Simulation summary

Q: What does SevenNet-0 (machine-learned potential) give for rutile TiO₂?
A: The energy relative to the P3121 structure is -11.38 meV/atom.

Task: estimate the PBEsol result for Se [Pbam, orthorhombic] (remark: doubtful: it includes the strain energy of another functional's geometry).
Answer: energy relative to the P3121 structure 93.78 meV/atom